First-principles data

Task: estimate the WC result for LaYSc2O6 (space group P3m1) (remark: doubtful: it includes the strain energy of another functional's geometry).
Answer: formation energy -3.57 eV per atom

Q: What does MACE-MPA-0+D3(BJ) (machine-learned potential) give for tetragonal ordered Ga0.8Al0.2N (space group No. 119)?
A: The formation energy is -0.81 eV per atom.